Relaxed structures from a DFT study of a Si dangling bond (backed by three Si) near the interface of SiO2 on Si(001) (model 3)

They can include metastable forms and reference structures, such as a clean host or a free molecule. Learned potentials proposed many of the starting structures, and made any amorphous part.

A reaction's end (H8NO69Si133, net moment 1 μB), relaxed in r2SCAN:
211
Lattice="10.8886 0 0 0 10.8886 0 0.5359 0.1607 30.0152" pbc="T T T"
O 2.83 8.188 0.121
O 8.338 2.707 0.2
Si 4.42 4.119 0.632
Si 1.677 7.099 0.602
Si 3.93 9.312 0.647
Si 1.303 1.296 0.732
Si 7.263 1.582 0.763
Si 9.462 3.75 0.824
Si 9.243 9.184 0.889
Si 7.553 7.52 0.992
Si 2.843 5.424 1.839
Si 8.376 5.521 1.935
Si 2.855 0.051 1.963
Si 5.703 2.793 2.046
Si 0.16 8.21 2.011
Si 5.567 8.258 1.997
Si 8.306 0.02 2.14
Si 0.059 2.616 2.183
Si 4.25 1.41 3.32
Si 1.513 4.093 3.311
Si 4.231 6.774 3.277
Si 7.017 4.192 3.382
Si 9.735 6.803 3.379
Si 1.507 9.587 3.367
Si 6.857 9.606 3.443
Si 9.646 1.305 3.555
Si 2.885 8.169 4.646
Si 2.876 2.753 4.676
Si 0.191 5.439 4.724
Si 5.584 5.483 4.712
Si 8.3 8.182 4.67
Si 5.541 0.081 4.774
Si 8.308 2.779 4.762
Si 0.166 10.86 4.814
Si 1.525 1.394 6.083
Si 6.933 1.427 6.11
Si 4.229 4.108 6.063
Si 9.704 4.101 6.1
Si 1.539 6.829 6.059
Si 6.952 6.844 6.071
Si 4.198 9.54 6.067
Si 9.647 9.505 6.1
Si 2.882 5.472 7.432
Si 8.317 5.465 7.418
Si 0.147 8.157 7.424
Si 5.582 8.203 7.426
Si 2.854 10.902 7.434
Si 8.304 10.918 7.433
Si 0.159 2.732 7.454
Si 5.576 2.77 7.451
Si 4.215 1.39 8.777
Si 9.669 1.375 8.815
Si 1.525 4.097 8.794
Si 6.962 4.115 8.801
Si 4.237 6.836 8.808
Si 9.683 6.803 8.787
Si 1.486 9.539 8.788
Si 6.931 9.568 8.795
Si 5.561 0.056 10.142
Si 11.041 5.437 10.143
Si 8.302 8.17 10.108
Si 2.885 2.742 10.159
Si 8.304 2.746 10.177
Si 5.61 5.472 10.163
Si 2.855 8.198 10.16
Si 11.029 10.889 10.166
Si 1.528 1.367 11.506
Si 6.891 1.411 11.533
Si 4.259 4.102 11.526
Si 9.691 4.1 11.534
Si 1.514 6.785 11.504
Si 6.976 6.831 11.521
Si 9.636 9.509 11.483
Si 4.203 9.601 11.51
Si 10.97 8.098 12.817
Si 5.591 8.235 12.805
Si 8.224 10.855 12.799
Si 11.069 2.719 12.852
Si 2.918 5.463 12.88
Si 8.334 5.465 12.908
Si 2.862 10.936 12.936
Si 5.575 2.785 12.974
Si 9.607 1.323 14.061
Si 1.44 9.445 14.115
Si 1.574 4.066 14.218
Si 4.29 6.903 14.194
Si 6.897 9.537 14.247
Si 6.982 4.169 14.333
Si 9.674 6.802 14.321
Si 4.214 1.421 14.372
Si 10.894 10.759 15.375
Si 8.387 2.685 15.526
Si 2.821 8.184 15.51
Si 11.111 5.399 15.583
Si 5.773 5.766 15.64
Si 8.274 8.205 15.634
Si 3.056 2.983 15.75
Si 5.591 10.912 15.671
O 1.079 0.892 16.081
Si 10.12 3.654 16.777
Si 7.275 1.159 16.92
Si 4.226 4.639 16.858
Si 1.8 6.571 16.881
Si 4.009 9.637 16.881
Si 9.415 9.768 16.902
Si 0.833 2.014 17.224
O 2.348 2.613 17.245
Si 6.92 7.138 17.243
O 3.024 5.621 17.423
O 8.357 10.917 17.437
H 3.104 10.566 17.617
O 5.019 4.018 18.141
H 9.723 4.028 18.148
O 6.756 1.999 18.225
O 1.082 7.216 18.196
O 9.998 9.005 18.238
Si 5.381 8.534 18.372
O 11.203 1.205 18.532
Si 6.313 3.41 18.879
O 7.559 4.458 18.912
O 9.564 6.441 18.946
Si 10.623 7.679 18.944
Si 7.986 6.027 19.117
O 5.993 9.812 19.236
O 4.775 7.51 19.523
Si 10.915 1.222 20.115
O 5.841 3.123 20.385
O 11.05 8.111 20.447
O 9.324 1.156 20.478
O 0.656 2.591 20.667
O 7.718 6.329 20.713
Si 5.651 10.39 20.714
O 0.699 10.764 20.737
O 4.666 0.78 20.753
O 3.251 2.946 21.014
Si 4.564 7.656 21.126
Si 4.717 2.331 21.222
O 1.581 4.952 21.386
Si 10.937 9.425 21.381
O 7.035 10.877 21.37
O 3.038 7.251 21.479
O 4.92 9.189 21.536
Si 8.596 0.233 21.604
Si 1.773 3.332 21.555
O 9.355 9.693 21.636
O 5.514 6.667 21.979
Si 7.013 6.101 22.156
Si 2.322 6.059 22.302
O 7 4.54 22.623
O 5.215 2.507 22.76
O 0.79 9.161 22.787
O 8.754 0.951 23.039
O 1.504 2.818 23.062
O 3.461 5.222 23.098
O 1.335 6.679 23.418
O 7.716 6.95 23.354
Si 6.215 3.485 23.581
H 1.984 3.209 23.8
Si 0.671 8.051 23.948
O 10.022 7.748 24.269
O 7.215 2.546 24.44
Si 8.093 1.186 24.482
O 5.352 4.358 24.642
Si 3.919 5.089 24.629
Si 8.587 7.198 24.689
O 7.182 10.775 24.894
O 2.766 4.161 25.303
O 4.029 6.548 25.309
O 1.371 8.59 25.285
O 9.315 1.385 25.521
O 8.748 5.785 25.493
O 7.942 8.326 25.684
O 5.429 8.808 25.715
Si 6.875 9.538 25.898
H 2.808 10.582 25.906
O 0.755 2.657 26.143
Si 4.528 7.632 26.398
Si 2.131 9.403 26.456
Si 10.163 2.182 26.633
Si 2.023 3.548 26.602
O 9.356 3.561 26.964
Si 8.983 5.13 26.953
O 3.248 8.364 27.061
O 3.083 2.596 27.36
O 5.276 4.083 27.374
O 6.94 10.161 27.409
O 1.6 4.795 27.53
O 5.412 6.789 27.491
O 1.064 9.888 27.576
O 5.335 1.392 27.746
O 10.142 5.999 27.72
O 7.592 5.325 27.777
O 10.355 1.144 27.865
Si 4.542 2.773 28.023
Si 5.992 5.369 28.047
Si 6.16 0.21 28.498
Si 0.578 5.511 28.559
H 8.043 6.91 28.643
Si 11.032 10.743 28.6
H 8.368 8.524 28.741
H 6.817 7.976 28.879
N 7.785 7.772 29.124
O 1.373 6.714 29.288
O 9.918 9.741 29.257
O 5.16 10.11 29.3
O 7.225 0.924 29.469
O 4.43 3.112 29.597
O 10.943 4.402 29.594
O 5.784 5.342 29.655
H 2.353 2.41 29.763
O 0.994 0.343 29.872

A reaction's end (H8NO69Si133, net moment 1 μB), relaxed in r2SCAN:
211
Lattice="10.8886 0 0 0 10.8886 0 0.5359 0.1607 30.0152" pbc="T T T"
O 2.8 8.19 0.091
O 8.356 2.665 0.186
Si 4.433 4.113 0.61
Si 1.673 7.084 0.587
Si 7.871 7.351 0.627
Si 3.873 9.338 0.602
Si 1.341 1.339 0.746
Si 7.262 1.552 0.725
Si 9.499 3.693 0.794
Si 9.335 9.158 0.773
H 6.449 7.408 1.509
Si 2.821 5.394 1.825
Si 8.437 5.462 1.886
Si 2.849 0.055 1.973
Si 5.715 2.782 2.028
Si 0.191 8.218 2.007
Si 5.322 8.33 2.138
Si 8.299 10.834 2.063
Si 0.039 2.568 2.197
Si 4.258 1.405 3.313
Si 1.484 4.073 3.304
Si 4.113 6.743 3.344
Si 9.728 6.804 3.34
Si 7.01 4.201 3.352
Si 1.505 9.589 3.382
Si 6.85 9.581 3.415
Si 9.593 1.254 3.528
Si 2.863 2.74 4.674
Si 8.281 2.76 4.745
Si 0.161 5.434 4.714
Si 5.561 5.471 4.704
Si 8.28 8.15 4.662
Si 2.82 8.158 4.71
Si 5.54 0.059 4.764
Si 0.133 10.85 4.813
Si 1.501 1.382 6.077
Si 6.91 1.415 6.109
Si 4.209 4.098 6.064
Si 9.68 4.083 6.084
Si 1.479 6.813 6.094
Si 6.926 6.827 6.069
Si 4.186 9.529 6.072
Si 9.619 9.488 6.097
Si 8.292 5.445 7.416
Si 2.857 5.459 7.439
Si 5.564 8.19 7.435
Si 2.832 10.891 7.433
Si 8.282 10.906 7.435
Si 0.139 2.724 7.451
Si 5.55 2.756 7.455
Si 10.986 8.145 7.451
Si 4.188 1.378 8.781
Si 9.651 1.364 8.814
Si 1.503 4.084 8.8
Si 6.938 4.101 8.803
Si 4.215 6.824 8.812
Si 9.644 6.784 8.801
Si 1.462 9.527 8.791
Si 6.91 9.558 8.801
Si 11.018 5.425 10.148
Si 8.274 8.158 10.12
Si 5.538 10.935 10.146
Si 2.862 2.731 10.167
Si 8.285 2.735 10.178
Si 5.589 5.46 10.167
Si 2.833 8.188 10.162
Si 11.01 10.881 10.169
Si 1.507 1.357 11.513
Si 6.87 1.402 11.533
Si 4.238 4.092 11.53
Si 9.669 4.089 11.538
Si 1.493 6.775 11.505
Si 6.95 6.82 11.53
Si 9.616 9.499 11.486
Si 4.182 9.59 11.514
Si 10.952 8.089 12.819
Si 5.569 8.227 12.811
Si 8.204 10.847 12.798
Si 11.05 2.711 12.857
Si 2.899 5.455 12.882
Si 8.315 5.457 12.912
Si 2.843 10.927 12.94
Si 5.559 2.777 12.976
Si 9.586 1.314 14.06
Si 1.423 9.434 14.116
Si 1.556 4.059 14.221
Si 4.272 6.894 14.198
Si 6.879 9.53 14.248
Si 6.964 4.162 14.337
Si 9.658 6.794 14.323
Si 4.198 1.413 14.372
Si 10.879 10.754 15.372
Si 8.372 2.678 15.527
Si 2.807 8.178 15.512
Si 11.095 5.393 15.586
Si 5.76 5.763 15.642
Si 8.262 8.203 15.632
Si 3.046 2.979 15.748
Si 5.575 10.906 15.672
O 1.068 0.897 16.059
Si 10.107 3.646 16.779
Si 7.261 1.154 16.921
Si 4.214 4.634 16.86
Si 1.787 6.565 16.882
Si 3.993 9.633 16.883
Si 9.403 9.766 16.902
Si 0.822 2.006 17.215
O 2.337 2.605 17.24
Si 6.909 7.138 17.24
O 3.009 5.612 17.421
O 8.343 10.912 17.434
H 3.084 10.563 17.611
O 5.007 4.012 18.14
O 6.747 1.999 18.222
H 9.708 4.014 18.15
O 1.073 7.217 18.193
O 9.986 9.001 18.234
Si 5.371 8.534 18.371
O 11.196 1.185 18.513
Si 6.305 3.41 18.879
O 7.547 4.462 18.903
O 9.557 6.435 18.928
Si 10.613 7.675 18.941
Si 7.978 6.029 19.112
O 5.982 9.815 19.228
O 4.772 7.506 19.516
Si 10.919 1.209 20.1
O 5.841 3.123 20.384
O 11.037 8.104 20.443
O 9.328 1.143 20.459
O 0.664 2.58 20.64
O 7.717 6.344 20.702
Si 5.655 10.385 20.715
O 0.707 10.753 20.719
O 4.676 0.778 20.764
O 3.254 2.933 21.01
Si 4.562 7.649 21.122
Si 4.722 2.33 21.23
O 1.585 4.942 21.36
Si 10.948 9.42 21.38
O 7.047 10.858 21.36
Si 1.773 3.323 21.54
O 3.036 7.242 21.465
O 4.92 9.183 21.529
Si 8.604 0.234 21.601
O 9.371 9.699 21.653
O 5.513 6.66 21.969
Si 7.018 6.109 22.151
Si 2.324 6.044 22.286
O 7.016 4.545 22.598
O 5.224 2.518 22.763
O 0.824 9.151 22.769
O 8.757 0.982 23.017
O 1.491 2.812 23.044
O 3.462 5.205 23.079
O 7.712 6.96 23.347
O 1.331 6.659 23.397
Si 6.231 3.503 23.572
H 1.971 3.192 23.787
Si 0.679 8.037 23.927
O 10.025 7.753 24.22
O 7.232 2.572 24.433
Si 8.102 1.208 24.467
O 5.377 4.391 24.625
Si 3.931 5.098 24.611
Si 8.593 7.222 24.679
O 7.181 10.802 24.86
O 2.803 4.152 25.294
O 4.016 6.566 25.269
O 1.376 8.563 25.268
O 9.328 1.401 25.502
O 8.749 5.83 25.505
O 7.97 8.377 25.648
O 5.448 8.799 25.647
H 2.863 10.56 25.741
Si 6.874 9.558 25.858
O 0.774 2.679 26.084
Si 4.544 7.64 26.357
Si 2.177 9.428 26.372
Si 10.181 2.226 26.591
Si 2.032 3.56 26.584
O 9.389 3.6 26.924
Si 8.968 5.165 26.966
O 3.28 8.404 27.02
O 3.058 2.603 27.386
O 5.225 4.122 27.374
O 6.899 10.181 27.363
O 1.601 4.813 27.5
O 5.4 6.792 27.456
O 1.145 9.994 27.481
O 5.326 1.409 27.707
O 10.142 6.006 27.734
O 10.394 1.21 27.839
O 7.569 5.245 27.753
Si 4.537 2.787 28.005
Si 6.001 5.393 28.037
Si 6.136 0.214 28.461
Si 0.573 5.498 28.543
H 8.115 8.356 28.459
Si 11.126 10.823 28.53
H 6.644 7.745 28.985
N 7.627 7.841 29.175
O 10.049 9.808 29.202
O 1.367 6.694 29.291
O 5.111 10.157 29.289
O 7.203 0.928 29.433
O 4.474 3.083 29.594
O 10.979 4.358 29.573
O 5.757 5.361 29.65
O 1.133 0.429 29.769
H 2.414 2.559 29.907

A reaction's end (H8NO69Si133, net moment 1 μB), relaxed in HSE06:
211
Lattice="10.8886 0 0 0 10.8886 0 0.5359 0.1607 30.0152" pbc="T T T"
O 8.33 2.705 0.247
O 2.834 8.178 0.163
Si 1.682 7.089 0.638
Si 4.424 4.121 0.656
Si 3.929 9.305 0.684
Si 1.301 1.281 0.76
Si 7.259 1.576 0.798
Si 9.455 3.745 0.866
Si 9.252 9.186 0.926
Si 7.562 7.519 1.047
Si 2.853 5.422 1.874
Si 2.843 0.035 2
Si 8.375 5.513 1.983
Si 0.161 8.199 2.044
Si 5.567 8.255 2.034
Si 5.695 2.786 2.073
Si 8.305 0.016 2.172
Si 0.061 2.607 2.21
Si 4.242 1.402 3.345
Si 1.516 4.086 3.334
Si 4.234 6.77 3.31
Si 7.008 4.183 3.413
Si 9.737 6.796 3.411
Si 1.503 9.574 3.402
Si 6.856 9.604 3.472
Si 9.646 1.3 3.583
Si 2.872 2.746 4.698
Si 0.194 5.429 4.745
Si 5.581 5.477 4.74
Si 2.885 8.16 4.673
Si 8.297 8.176 4.688
Si 5.536 0.078 4.795
Si 8.304 2.773 4.783
Si 0.163 10.852 4.839
Si 1.522 1.388 6.102
Si 6.929 1.421 6.127
Si 4.224 4.101 6.082
Si 9.702 4.095 6.115
Si 1.538 6.821 6.078
Si 6.951 6.84 6.089
Si 4.196 9.535 6.085
Si 9.641 9.498 6.118
Si 2.878 5.465 7.448
Si 8.316 5.459 7.43
Si 0.143 8.15 7.435
Si 5.579 8.198 7.44
Si 2.851 10.896 7.448
Si 8.298 10.912 7.445
Si 0.154 2.726 7.467
Si 5.573 2.765 7.464
Si 4.212 1.385 8.785
Si 9.663 1.37 8.824
Si 1.52 4.091 8.805
Si 6.958 4.11 8.809
Si 4.233 6.831 8.818
Si 9.68 6.797 8.795
Si 1.481 9.532 8.796
Si 6.927 9.563 8.805
Si 11.036 5.433 10.149
Si 8.298 8.164 10.112
Si 5.557 10.94 10.149
Si 2.881 2.736 10.163
Si 8.297 2.74 10.182
Si 5.606 5.467 10.166
Si 2.848 8.193 10.165
Si 11.024 10.883 10.168
Si 1.523 1.361 11.504
Si 6.885 1.406 11.538
Si 4.254 4.097 11.524
Si 9.683 4.097 11.532
Si 1.508 6.781 11.508
Si 6.97 6.827 11.521
Si 9.631 9.504 11.483
Si 4.196 9.597 11.509
Si 11.063 2.714 12.841
Si 10.964 8.096 12.818
Si 5.582 8.229 12.798
Si 8.22 10.847 12.797
Si 2.915 5.457 12.876
Si 8.326 5.461 12.902
Si 2.855 10.931 12.932
Si 5.566 2.78 12.972
Si 9.605 1.32 14.049
Si 1.435 9.445 14.114
Si 1.566 4.059 14.204
Si 4.284 6.899 14.187
Si 6.886 9.529 14.238
Si 6.971 4.168 14.322
Si 9.662 6.799 14.311
Si 4.203 1.415 14.365
Si 10.88 10.755 15.368
Si 8.379 2.681 15.502
Si 2.818 8.18 15.502
Si 11.105 5.396 15.557
Si 5.764 5.762 15.633
Si 8.249 8.19 15.626
Si 3.038 2.976 15.738
Si 5.583 10.906 15.658
O 1.052 0.87 16.111
Si 10.108 3.656 16.746
Si 4.212 4.632 16.841
Si 7.268 1.158 16.898
Si 1.789 6.563 16.862
Si 4.008 9.631 16.873
Si 9.391 9.756 16.876
Si 0.813 2.018 17.223
O 2.327 2.611 17.226
Si 6.905 7.127 17.247
O 3.011 5.613 17.4
O 8.345 10.913 17.408
H 3.102 10.561 17.601
O 5.014 4.015 18.117
H 9.696 4.05 18.106
O 6.75 2.006 18.195
O 1.059 7.201 18.171
O 9.985 8.991 18.202
Si 5.37 8.53 18.376
O 11.182 1.257 18.554
Si 6.301 3.406 18.862
O 7.545 4.454 18.909
O 9.549 6.443 18.948
Si 10.61 7.677 18.922
Si 7.977 6.018 19.122
O 5.977 9.807 19.237
O 4.767 7.513 19.531
Si 10.903 1.241 20.135
O 5.819 3.112 20.361
O 11.048 8.127 20.415
O 9.316 1.173 20.509
O 0.645 2.597 20.71
O 7.718 6.307 20.719
Si 5.642 10.388 20.713
O 0.685 10.773 20.729
O 4.656 0.775 20.751
O 3.24 2.939 21.03
Si 4.567 7.658 21.134
Si 4.708 2.324 21.215
O 1.582 4.949 21.429
Si 10.926 9.429 21.36
O 7.027 10.874 21.362
O 3.048 7.24 21.491
O 4.912 9.192 21.539
Si 8.585 0.226 21.61
Si 1.772 3.33 21.588
O 9.344 9.688 21.609
O 5.531 6.687 21.987
Si 7.02 6.099 22.166
Si 2.326 6.064 22.329
O 6.979 4.543 22.638
O 5.219 2.498 22.746
O 0.767 9.161 22.768
O 8.739 0.905 23.061
O 1.52 2.808 23.093
O 3.459 5.234 23.132
O 1.341 6.703 23.432
O 7.74 6.933 23.363
Si 6.203 3.472 23.582
H 1.978 3.216 23.831
Si 0.668 8.074 23.949
O 10.028 7.76 24.294
O 7.211 2.534 24.428
Si 8.086 1.177 24.497
O 5.33 4.314 24.656
Si 3.916 5.078 24.657
Si 8.595 7.202 24.704
O 7.172 10.782 24.941
O 2.748 4.171 25.333
O 4.057 6.527 25.341
O 1.377 8.643 25.266
O 9.312 1.4 25.524
O 8.763 5.8 25.521
O 7.936 8.332 25.685
O 5.428 8.801 25.756
Si 6.87 9.537 25.931
H 2.824 10.596 25.959
O 0.756 2.649 26.179
Si 4.527 7.621 26.428
Si 2.13 9.41 26.47
Si 10.158 2.179 26.648
Si 2.022 3.544 26.632
O 9.357 3.562 26.977
Si 8.989 5.133 26.975
O 3.229 8.347 27.061
O 3.097 2.601 27.376
O 5.297 4.076 27.404
O 6.928 10.151 27.445
O 5.402 6.783 27.531
O 1.595 4.774 27.576
O 1.053 9.877 27.588
O 5.335 1.391 27.792
O 7.597 5.335 27.793
O 10.149 5.987 27.751
O 10.338 1.124 27.867
Si 4.549 2.776 28.051
Si 6 5.367 28.075
Si 6.158 0.205 28.537
Si 0.578 5.5 28.599
Si 11.027 10.736 28.613
H 8.049 6.883 28.708
H 8.399 8.492 28.797
H 6.842 7.968 28.938
N 7.805 7.751 29.183
O 1.38 6.693 29.329
O 9.928 9.733 29.293
O 5.159 10.114 29.347
O 7.223 0.918 29.505
O 4.418 3.13 29.617
O 10.929 4.407 29.638
O 5.799 5.332 29.682
H 2.385 2.396 29.812
O 0.992 0.354 29.873

A reaction's end (H8NO69Si133, net moment 1 μB), relaxed in HSE06:
211
Lattice="10.8886 0 0 0 10.8886 0 0.5359 0.1607 30.0152" pbc="T T T"
O 2.811 8.176 0.135
O 8.355 2.662 0.234
Si 4.444 4.11 0.635
Si 1.685 7.07 0.625
Si 3.879 9.326 0.643
Si 7.879 7.357 0.696
Si 1.347 1.323 0.776
Si 7.268 1.544 0.764
Si 9.499 3.688 0.836
Si 9.352 9.159 0.815
H 6.412 7.364 1.544
Si 2.839 5.39 1.862
Si 8.442 5.458 1.932
Si 2.845 0.037 2.01
Si 0.198 8.203 2.042
Si 5.714 2.771 2.057
Si 8.31 10.83 2.099
Si 0.047 2.557 2.226
Si 5.334 8.315 2.175
Si 4.26 1.391 3.339
Si 1.496 4.063 3.329
Si 7.01 4.191 3.381
Si 4.117 6.737 3.384
Si 9.737 6.793 3.376
Si 1.508 9.574 3.417
Si 6.865 9.568 3.441
Si 9.602 1.249 3.56
Si 2.869 2.729 4.697
Si 0.173 5.422 4.738
Si 5.567 5.462 4.734
Si 2.824 8.148 4.744
Si 8.289 8.139 4.689
Si 5.546 0.046 4.783
Si 8.284 2.752 4.768
Si 0.138 10.84 4.84
Si 1.507 1.373 6.098
Si 6.914 1.405 6.126
Si 4.213 4.087 6.084
Si 9.686 4.074 6.102
Si 1.483 6.801 6.119
Si 6.932 6.818 6.092
Si 4.193 9.52 6.093
Si 9.623 9.479 6.119
Si 8.299 5.435 7.431
Si 2.838 10.882 7.449
Si 8.285 10.898 7.449
Si 0.143 2.715 7.467
Si 5.555 2.746 7.47
Si 2.863 5.448 7.457
Si 10.99 8.135 7.467
Si 5.569 8.182 7.452
Si 4.194 1.369 8.792
Si 9.654 1.355 8.825
Si 1.506 4.075 8.812
Si 6.943 4.091 8.813
Si 4.219 6.816 8.824
Si 9.648 6.775 8.813
Si 1.467 9.518 8.8
Si 6.915 9.55 8.813
Si 8.278 8.149 10.127
Si 2.867 2.721 10.172
Si 8.287 2.724 10.185
Si 11.022 5.418 10.156
Si 5.594 5.451 10.172
Si 2.835 8.179 10.17
Si 5.542 10.926 10.154
Si 11.014 10.871 10.174
Si 1.511 1.347 11.512
Si 6.874 1.393 11.539
Si 4.242 4.083 11.53
Si 9.671 4.081 11.537
Si 1.496 6.767 11.511
Si 6.952 6.811 11.531
Si 9.621 9.49 11.487
Si 4.183 9.583 11.514
Si 11.052 2.702 12.847
Si 10.955 8.084 12.82
Si 5.569 8.217 12.805
Si 8.208 10.835 12.797
Si 2.905 5.446 12.879
Si 8.316 5.448 12.906
Si 2.845 10.918 12.938
Si 5.559 2.769 12.975
Si 9.593 1.307 14.05
Si 1.427 9.43 14.116
Si 1.557 4.048 14.207
Si 4.275 6.886 14.192
Si 6.877 9.518 14.241
Si 6.963 4.157 14.327
Si 9.654 6.788 14.313
Si 4.197 1.403 14.367
Si 10.875 10.746 15.366
Si 8.373 2.67 15.504
Si 2.812 8.169 15.505
Si 11.098 5.386 15.56
Si 5.76 5.756 15.636
Si 8.247 8.184 15.624
Si 3.037 2.968 15.736
Si 5.576 10.896 15.661
O 1.051 0.871 16.089
Si 10.104 3.645 16.748
Si 4.21 4.622 16.843
Si 7.263 1.149 16.9
Si 1.785 6.553 16.862
Si 4.002 9.621 16.876
Si 9.39 9.75 16.877
Si 0.812 2.008 17.214
O 2.327 2.6 17.222
Si 6.904 7.123 17.243
O 3.006 5.601 17.398
O 8.34 10.903 17.405
H 3.092 10.552 17.598
O 5.011 4.004 18.116
H 9.693 4.032 18.109
O 6.75 2.002 18.193
O 1.06 7.197 18.166
O 9.983 8.982 18.199
Si 5.371 8.526 18.375
O 11.182 1.235 18.535
Si 6.302 3.402 18.862
O 7.543 4.453 18.899
O 9.551 6.433 18.93
Si 10.61 7.669 18.919
Si 7.979 6.016 19.116
O 5.977 9.806 19.229
O 4.778 7.504 19.526
Si 10.914 1.228 20.12
O 5.827 3.109 20.361
O 11.046 8.117 20.409
O 9.328 1.159 20.491
O 0.662 2.585 20.683
O 7.726 6.317 20.707
Si 5.655 10.38 20.713
O 0.702 10.761 20.709
O 4.675 0.77 20.759
O 3.252 2.924 21.025
Si 4.576 7.649 21.131
Si 4.721 2.32 21.222
O 1.597 4.937 21.401
Si 10.945 9.422 21.355
O 7.048 10.855 21.351
O 3.057 7.229 21.478
O 4.922 9.184 21.532
Si 8.602 0.223 21.606
Si 1.781 3.32 21.572
O 9.367 9.689 21.619
O 5.542 6.679 21.981
Si 7.036 6.103 22.162
Si 2.338 6.048 22.312
O 7.004 4.543 22.613
O 5.236 2.505 22.747
O 0.809 9.152 22.747
O 8.754 0.926 23.041
O 1.514 2.804 23.074
O 3.47 5.216 23.113
O 1.345 6.682 23.409
O 7.753 6.938 23.354
Si 6.228 3.485 23.572
H 1.976 3.197 23.818
Si 0.688 8.061 23.926
O 10.043 7.769 24.252
O 7.237 2.553 24.418
Si 8.105 1.192 24.483
O 5.364 4.342 24.638
Si 3.939 5.084 24.639
Si 8.614 7.222 24.694
O 7.18 10.803 24.911
O 1.403 8.619 25.242
O 2.793 4.162 25.324
O 4.059 6.543 25.303
O 9.335 1.412 25.505
O 8.782 5.839 25.529
O 7.969 8.374 25.65
O 5.454 8.791 25.7
H 2.898 10.576 25.813
Si 6.879 9.551 25.896
O 0.785 2.671 26.12
Si 4.552 7.625 26.394
Si 2.188 9.431 26.392
Si 10.186 2.219 26.606
Si 2.042 3.552 26.615
O 9.398 3.595 26.939
Si 8.988 5.163 26.986
O 3.268 8.376 27.028
O 3.084 2.601 27.397
O 5.26 4.105 27.404
O 6.904 10.167 27.404
O 5.399 6.78 27.503
O 1.139 9.972 27.497
O 1.612 4.786 27.552
O 10.388 1.185 27.84
O 5.336 1.398 27.758
O 7.585 5.257 27.763
O 10.164 5.988 27.762
Si 4.554 2.783 28.033
Si 6.021 5.383 28.065
Si 6.146 0.202 28.504
H 8.12 8.382 28.545
Si 11.132 10.813 28.545
Si 0.584 5.482 28.584
H 6.668 7.708 29.04
N 7.645 7.83 29.24
O 10.069 9.805 29.246
O 1.383 6.669 29.335
O 5.125 10.149 29.338
O 7.211 0.914 29.477
O 4.466 3.097 29.616
O 10.975 4.356 29.619
O 5.785 5.341 29.677
O 1.148 0.444 29.764
H 2.455 2.545 29.965
